Calculations on La-substituted wurtzite GaN (8.33% cation-site substitution) ((0001)-oriented film at +3% biaxial strain, single Ga₄₄La₄N₄₈ special quasirandom structure) with r2SCAN+rVV10 yield a mass density ρ of 5.947 g/cm3, an effective polar optical phonon frequency in the plane normal to c of 461 cm-1 and an effective frequency of polar phonons polarized along c of 455 cm-1. With rev-vdW-DF2, we obtain for solid Al2(C12H27O4Si)2(Me)4 (C12H27O4Si has SMILES CC(C)(C)O[Si]([O-])(OC(C)(C)C)OC(C)(C)C) (molecular crystal, space group Pnn2, 2 formula units per primitive cell) a ρ_calc of 1.108 g/cm3, a shortest cell axis length of 9.214 Å, a second-shortest cell length of 14.345 Å and a largest unit cell dimension of 14.528 Å. Calculations on randomly placed P atoms on W sites in W (Im-3m) (N_defects/N_sites = 3.0/100) with DFT-PBEsol yield a ρ_calc of 19.3 g/cm3 and a volume dilatation referred to a perfect lattice of as many sites (uncertain by no less than 0.5 percentage points) of -0.7 %. Calculations on monoclinic (P21/c) Hf0.5Zr0.5O2 with Sc on 12.5% of the cation sites and Nb on 12.5% of the cation sites (stress-free, one quasi-random Hf12Zr12Sc4Nb4O64 cell) with r2SCAN+rVV10 yield a mass density ρ of 7.318 g/cm3 and an effective frequency of the polar lattice vibrations of 344 cm-1. Calculations on the polar Pca2₁ phase of ZrO₂ with 18.8 cat.% Lu and compensating vacancies on 4.69% of O sites (unstressed, disorder represented by a single Zr₂₆Lu₆O₆₁ quasirandom cell) with r2SCAN+rVV10 (remark: the polar phase is strongly distorted) yield a mass density ρ of 6.652 g/cm3 and an effective frequency of the polar lattice vibrations of 268 cm-1. Calculations on tetragonal (P42/nmc) Hf0.5Zr0.5O2 with La on 12.5% of the cation sites and compensating vacancies on 3.12% of the O sites (stress-free, one quasi-random Hf14Zr14La4O62 cell) with r2SCAN+rVV10 (remark: the tetragonal cell is distorted, and is tetragonal only on average) yield a mass density ρ of 8.006 g/cm3 and an effective frequency of the polar lattice vibrations of 240 cm-1. With r2SCAN+rVV10, we obtain for ZrO₂ with the tetragonal P42/nmc structure (in-plane cell vectors of the polar phase's (001) plane scaled by +1% biaxial strain, own orientation of lowest energy) a mass density ρ of 5.948 g/cm3 and an effective frequency of the polar lattice vibrations of 180 cm-1. With DFT-PBEsol, we obtain for randomly placed interstitial C atoms in Ti (P6₃/mmc) (N_defects/N_sites = 12.0/100) a ρ_calc of 4.68 g/cm3 and a volume dilatation referred to a perfect lattice of as many sites (uncertain by no less than 0.5 percentage points) of 4.7 %.